Computed values

HSE06 on r2SCAN geometries gives an In atom (bonded to 6 O; 3.94 Å from the defect) at an O vacancy (charge 0; the missing O was bonded to 2 Ga and 1 Zn; nearest metals Ga at 1.6 Å, Zn at 1.6 Å, Ga at 1.7 Å, Zn at 3.1 Å and In at 3.3 Å) in amorphous InGaZnO₄ (remark: such values missed their lab check, which had only other elements; a learned potential made the glass) a ¹¹⁵In quadrupolar coupling constant C_Q of -223 MHz.